First-principles data

GGA-PBEsol predicts that the (100) titanium monosilicide surface (Cmmm) (thickness t = 7.2 Å) has an average DOS within approximately ±0.2 eV of the Fermi level of 0.692 states/eV per atom.

SevenNet-l3i5 (machine-learned potential) predicts that the (10-11) surface of PtNi2 (P-3m1) (10.7 Å film) has a specific surface energy of 2.07 J m⁻².